Computed values

* beryllium in place of an tantalum atom in amorphous Ta50N32O18, sample mean, one value per site: r2SCAN meta-GGA (remark: a learned potential made the glass) magnetic moment of Be 0 Bohr magnetons, d_min(Be–X), X = any neighbouring atom 1.73 Å
* beryllium in place of an ruthenium atom in amorphous Ru37Ta37N26, sample mean, one value per site: r2SCAN meta-GGA (remark: a learned potential made the glass) magnetic moment of Be 0 Bohr magnetons, d_min(Be–X), X = any neighbouring atom 2.03 Å